formula; symmetry; method; real part of the dielectric constant at a wavelength of 633 nm; imaginary part of the dielectric constant at a wavelength of 633 nm
CuPd₂La₃; P4/mmm, tetragonal; r2SCAN; 3.5; 16